DFT results

Task: estimate the PBEsol ΔSCF on r2SCAN+rVV10 geometries result for a surface Al atom (bonded to 3 N, and to O of the adsorbate; 1.8 Å below the adsorbate-free surface's top heavy atom) beside intact adsorbed H2O on AlN(0001), with three F for every four top Al atoms (coverage 1.00 per nm²) (remark: its lab check passed, but had no case like this; the slab has an unscreened polarization field; the slab's own field lowers the top's lines by roughly 0.55 eV against the substrate's; its calibration, in a metal, may not carry over; a bond of the surface opens).
Answer: Al 2p3/2 BE (vs. E_vac of the adsorbate-free surface, one-point calibration to experiment) 80.15 eV